Simulation summary

| crystal | space group | case | theory | remark | net moment [μB/atom] |
|---|---|---|---|---|---|
| MgVO₃ | Cmcm | - | LDA | - | 0.20 |
| FeRhAu | P4/nmm | - | PBEsol | - | 0.97 |
| V₅MnFe₄ | P4/mmm | - | PBEsol | - | 0.29 |
| VNbFe₄ | F4̄3m | lattice fixed to that of VReFe₄ | SCAN | doubtful: the cells may be in different spin or electronic states, so their differences needn't come from the stated change | 1.52 |
| Cs₂LiRuC₆N₆ | Fm3̄m | - | PBEsol | - | 0.06 |
| Na₃PuO₄ | Fmmm | +3.6% equibiaxial strain in (001), other strain components zero | HSE06 | - | 0.38 |
| NbV2Se4Te2 | P3m1 | spins alternating (11-20) planes | MS-B86bl | - | 0.00 |
| Li₁₄MnCuO₉ | P3 | +2% (0001) biaxial strain | PBEsol | - | 0.16 |